Simulation summary

At the r2SCAN+SOC level, a Bi_Zr^0 center (4-fold site) in trigonal Bi2SnZr6 [P31m, No. 157] (27 atoms per supercell, pure elements as reference) (remark: doubtful: it includes the strain energy of another functional's geometry) shows a formation enthalpy of 2.6 eV.
According to DFT-PBEsol, orthorhombic GaCu4Y [Cmmm, No. 65] has an electronic DOS in a window of about ±0.4 eV centered on the Fermi energy of 0.486 states/eV per atom.
At the TASK level, rhombohedral Ir3RuS8 [R-3, No. 148] shows an electronic DOS in a window of about ±0.4 eV centered on the Fermi energy of 0.579 states/eV per atom.
At the r2SCAN+rVV10+SOC level, monoclinic Pd3Te2Se2 [Cm, No. 8] shows a calculated VBM–CBM gap of 0.0 eV.
At the DFT-PBEsol level, a Sn_Y^0 center in cubic Sn3Y4 [I-43d, No. 220] (28-atom supercell) shows an electronic DOS in a window of about ±0.4 eV centered on the Fermi energy of 0.518 states/eV per atom.
According to DFT-PBEsol, tetragonal Zn3Au4Fe [P4/mmm, No. 123] has a net magnetization of 0.4 μ_B/atom.
At the TM level, Ga7P6Sb [R3m] shows a calculated occupied-unoccupied gap of 0.093 eV.
According to SG4, a Cd_Ga center in monoclinic Ga2Sr3As4 [C2/m, No. 12] (on 1 of 6 sublattice sites) has a substitutional energy of 0.3 eV.